- HfFe₂Sb in P6₃/mmc: r2SCAN Fe 3d PDOS at E_F (states/eV/Fe atom) 0.75, Hf 5d PDOS at E_F (states/eV/Hf atom) 0.36, Sb 5s PDOS at E_F (states/eV/Sb atom) 0.021, Sb 5p PDOS at E_F (states/eV/Sb atom) 0.15
- PtTi₃N in R-3c: r2SCAN Ti 3d PDOS at E_F (states/eV/Ti atom) 0.77, Pt 5d PDOS at E_F (states/eV/Pt atom) 0.23, N 2p PDOS at E_F (states/eV/N atom) 0.033
- Rh₂BaB₂N in I4/mmm: r2SCAN Ba 5d PDOS at E_F (states/eV/Ba atom) 0.11, Rh 4d PDOS at E_F (states/eV/Rh atom) 0.33, B 2p PDOS at E_F (states/eV/B atom) 0.11, N 2p PDOS at E_F (states/eV/N atom) 0.057
- Sn₂InAg₈ in C2/m: r2SCAN Ag 4d PDOS at E_F (states/eV/Ag atom) 0.046, In 5s PDOS at E_F (states/eV/In atom) 0.11, In 5p PDOS at E_F (states/eV/In atom) 0.68, Sn 5s PDOS at E_F (states/eV/Sn atom) 0.086, Sn 5p PDOS at E_F (states/eV/Sn atom) 0.49
- NiBaGe₃ in I4mm: r2SCAN Ba 5d PDOS at E_F (states/eV/Ba atom) 0.18, Ni 3d PDOS at E_F (states/eV/Ni atom) 0.45, Ge 4s PDOS at E_F (states/eV/Ge atom) 0.042, Ge 4p PDOS at E_F (states/eV/Ge atom) 0.30
- NbTa₂Se₄ in C2/m: r2SCAN Ta 5d PDOS at E_F (states/eV/Ta atom) 0.69, Nb 4d PDOS at E_F (states/eV/Nb atom) 0.75, Se 4p PDOS at E_F (states/eV/Se atom) 0.11
- CuCaF₆ in R-3m: r2SCAN Ca 3d PDOS at E_F (states/eV/Ca atom) 0.009, Cu 3d PDOS at E_F (states/eV/Cu atom) 0.50, F 2p PDOS at E_F (states/eV/F atom) 0.20
- SnAl₂Ti₅ in I4/mmm: r2SCAN Ti 3d PDOS at E_F (states/eV/Ti atom) 0.93, Al 3p PDOS at E_F (states/eV/Al atom) 0.16, Sn 5s PDOS at E_F (states/eV/Sn atom) 0.006, Sn 5p PDOS at E_F (states/eV/Sn atom) 0.20
- VRh6Ga in P4/mmm: r2SCAN V 3d PDOS at E_F (states/eV/V atom) 0.59, Rh 4d PDOS at E_F (states/eV/Rh atom) 0.76, Ga 4s PDOS at E_F (states/eV/Ga atom) 0.11, Ga 4p PDOS at E_F (states/eV/Ga atom) 0.12
- Ag2Au5Ge2 in P-1: r2SCAN Ag 4d PDOS at E_F (states/eV/Ag atom) 0.034, Au 5d PDOS at E_F (states/eV/Au atom) 0.067, Ge 4s PDOS at E_F (states/eV/Ge atom) 0.060, Ge 4p PDOS at E_F (states/eV/Ge atom) 0.33
- NbMnTe₂ in Cmce: r²SCAN+rVV10 Mn 3d PDOS at E_F (states/eV/Mn atom) 0.16, Nb 4d PDOS at E_F (states/eV/Nb atom) 0.56, Te 5s PDOS at E_F (states/eV/Te atom) 0.003, Te 5p PDOS at E_F (states/eV/Te atom) 0.11
- Sc₄GeAsS₂ in P2/m: r2SCAN Sc 3d PDOS at E_F (states/eV/Sc atom) 0.38, Ge 4s PDOS at E_F (states/eV/Ge atom) 0.001, Ge 4p PDOS at E_F (states/eV/Ge atom) 0.097, As 4s PDOS at E_F (states/eV/As atom) 0.002, As 4p PDOS at E_F (states/eV/As atom) 0.060, S 3p PDOS at E_F (states/eV/S atom) 0.042
- Sn₂Co₂La in C2/m: r2SCAN La 5d PDOS at E_F (states/eV/La atom) 0.54, La 4f PDOS at E_F (states/eV/La atom) 0.085, Co 3d PDOS at E_F (states/eV/Co atom) 0.60, Sn 5s PDOS at E_F (states/eV/Sn atom) 0.028, Sn 5p PDOS at E_F (states/eV/Sn atom) 0.25
- ZnAg₃ in I4/mmm: r2SCAN Ag 4d PDOS at E_F (states/eV/Ag atom) 0.040, Zn 3d PDOS at E_F (states/eV/Zn atom) 0.004
- AlMnVB₂ in Amm2: r2SCAN V 3d PDOS at E_F (states/eV/V atom) 1.30, Mn 3d PDOS at E_F (states/eV/Mn atom) 0.78, Al 3p PDOS at E_F (states/eV/Al atom) 0.11, B 2p PDOS at E_F (states/eV/B atom) 0.098
- Ca2ZnAl7 in P4mm: r2SCAN Ca 3d PDOS at E_F (states/eV/Ca atom) 0.20, Zn 3d PDOS at E_F (states/eV/Zn atom) 0.007, Al 3p PDOS at E_F (states/eV/Al atom) 0.18
- PdDySb in P6₃mc: r2SCAN Dy 5d PDOS at E_F (states/eV/Dy atom) 0.13, Pd 4d PDOS at E_F (states/eV/Pd atom) 0.033, Sb 5s PDOS at E_F (states/eV/Sb atom) 0.003, Sb 5p PDOS at E_F (states/eV/Sb atom) 0.055
- Al₃Rh₂La₂ in C2/m: r2SCAN La 5d PDOS at E_F (states/eV/La atom) 0.80, La 4f PDOS at E_F (states/eV/La atom) 0.081, Rh 4d PDOS at E_F (states/eV/Rh atom) 0.38, Al 3p PDOS at E_F (states/eV/Al atom) 0.39
- HfZrBi4 in I422: r²SCAN+rVV10 Hf 5d PDOS at E_F (states/eV/Hf atom) 0.26, Zr 4d PDOS at E_F (states/eV/Zr atom) 0.30, Bi 6s PDOS at E_F (states/eV/Bi atom) 0.020, Bi 6p PDOS at E_F (states/eV/Bi atom) 0.17
- Sr3Rh2Cu in R-3c: r2SCAN Sr 4d PDOS at E_F (states/eV/Sr atom) 0.31, Rh 4d PDOS at E_F (states/eV/Rh atom) 0.92, Cu 3d PDOS at E_F (states/eV/Cu atom) 0.26
- Pt₄Sc₅Si₆ in Immm: r2SCAN Sc 3d PDOS at E_F (states/eV/Sc atom) 0.48, Pt 5d PDOS at E_F (states/eV/Pt atom) 0.12, Si 3p PDOS at E_F (states/eV/Si atom) 0.12
- AgScSi in Pnma: r2SCAN Sc 3d PDOS at E_F (states/eV/Sc atom) 0.27, Ag 4d PDOS at E_F (states/eV/Ag atom) 0.020, Si 3p PDOS at E_F (states/eV/Si atom) 0.033
- InNi₇Sb₂ in I4/mmm: r2SCAN Ni 3d PDOS at E_F (states/eV/Ni atom) 0.49, In 5s PDOS at E_F (states/eV/In atom) 0.084, In 5p PDOS at E_F (states/eV/In atom) 0.16, Sb 5s PDOS at E_F (states/eV/Sb atom) 0.025, Sb 5p PDOS at E_F (states/eV/Sb atom) 0.32
- VCrMn₂Se₆ in R3: r2SCAN Mn 3d PDOS at E_F (states/eV/Mn atom) 0.17, Cr 3d PDOS at E_F (states/eV/Cr atom) 0.16, V 3d PDOS at E_F (states/eV/V atom) 1.37, Se 4p PDOS at E_F (states/eV/Se atom) 0.32
- Yb₂Ge in Pnma: r2SCAN Yb 5d PDOS at E_F (states/eV/Yb atom) 0.056, Yb 4f PDOS at E_F (states/eV/Yb atom) 0.53, Ge 4s PDOS at E_F (states/eV/Ge atom) 0.002, Ge 4p PDOS at E_F (states/eV/Ge atom) 0.080
- Al₂AuPt₉ in P4/mmm: r2SCAN Pt 5d PDOS at E_F (states/eV/Pt atom) 0.94, Au 5d PDOS at E_F (states/eV/Au atom) 0.41, Al 3p PDOS at E_F (states/eV/Al atom) 0.11
- AuPdTe₄ in P2/m: r²SCAN+rVV10 Pd 4d PDOS at E_F (states/eV/Pd atom) 0.46, Au 5d PDOS at E_F (states/eV/Au atom) 0.15, Te 5s PDOS at E_F (states/eV/Te atom) 0.030, Te 5p PDOS at E_F (states/eV/Te atom) 0.50
- LaRhCN in P4/nmm: r2SCAN La 5d PDOS at E_F (states/eV/La atom) 0.41, La 4f PDOS at E_F (states/eV/La atom) 0.098, Rh 4d PDOS at E_F (states/eV/Rh atom) 0.36, C 2p PDOS at E_F (states/eV/C atom) 0.15, N 2p PDOS at E_F (states/eV/N atom) 0.085
- La4Sb2PTe in P2/m: r²SCAN+rVV10 La 5d PDOS at E_F (states/eV/La atom) 0.41, La 4f PDOS at E_F (states/eV/La atom) 0.063, Sb 5s PDOS at E_F (states/eV/Sb atom) 0.001, Sb 5p PDOS at E_F (states/eV/Sb atom) 0.080, P 3p PDOS at E_F (states/eV/P atom) 0.060, Te 5s PDOS at E_F (states/eV/Te atom) 0.002
- Cr₃W₂B₄ in P2₁/c: r2SCAN W 5d PDOS at E_F (states/eV/W atom) 0.56, Cr 3d PDOS at E_F (states/eV/Cr atom) 1.15, B 2p PDOS at E_F (states/eV/B atom) 0.075
- PtFe₂Zr₅ in I4/mcm: r2SCAN Zr 4d PDOS at E_F (states/eV/Zr atom) 1.09, Fe 3d PDOS at E_F (states/eV/Fe atom) 0.69, Pt 5d PDOS at E_F (states/eV/Pt atom) 0.25
- Sn₄CaBa in F-43m: r2SCAN Ba 5d PDOS at E_F (states/eV/Ba atom) 0.10, Ca 3d PDOS at E_F (states/eV/Ca atom) 0.053, Sn 5s PDOS at E_F (states/eV/Sn atom) 0.045, Sn 5p PDOS at E_F (states/eV/Sn atom) 0.14